First-principles data

crystal & space group & theory & mean atomic volume [Å3/atom] \\
\hline
Cd$_4$SeS$_2$Te & Cm & DFT (r2SCAN) & 29 \\
Ce2N2Se & P-3m1 & PET-OMat-S+D3(BJ) (machine-learned potential) & 18 \\
Li$_4$Rb$_3$CsSi$_2$O$_8$ & P1 & DFT (PBEsol) & 14 \\
Ti-Fe-Co-In compound Ti$_8$Fe$_3$CoIn$_4$ & P1 & DFT (PBEsol) & 16 \\
Sr$_3$CaHf$_4$Sb$_8$ (strontium calcium hafnium antimonide) & R$\bar{3}$m & DFT (r2SCAN) & 30 \\
Th3ZrN4I4 & I4mm & SevenNet-l3i5+D3(BJ) (machine-learned potential) & 25 \\
Li$_4$AlGa$_3$Se$_8$ (lithium aluminum gallium selenide) & I$\bar{4}$m2 & DFT (r2SCAN) & 23 \\
Cs$_2$AlGaH$_4$ (cesium aluminum gallium hydride) & Pm & hybrid DFT (HSE06) & 23 \\
AuAgSb & F-43m & DFT (r2SCAN) & 23 \\
CaCs$_2$Cl$_2$I$_2$ & I4/mmm & r2SCAN+D4 & 41 \\
BiSnAg$_8$Ba$_4$As$_6$ & I$\bar{4}$2m & DFT (r2SCAN) & 25 \\
CaMg2Cu4 & I4/mmm & DFT (r2SCAN) & 17 \\
HfTe (hafnium telluride) & I4$_1$md & PET-OMat-S (machine-learned potential) & 24 \\
Ga$_2$Al$_6$P$_6$BiSb & Cm & DFT (r2SCAN) & 23 \\
MoW5Si2 & P-4m2 & DFT (PBEsol) & 15 \\
Si$_8$C$_2$SnGe$_5$ & Fmm2 & DFT (PBEsol) & 19 \\